DFT results

- Sc4Co3Cu in P4/mmm, #123: r²SCAN shear modulus 56 GPa, tensile modulus 141 GPa
- LaPdCuSi2 in I-4m2, (102) surface: r²SCAN surface energy 1.35 J/m2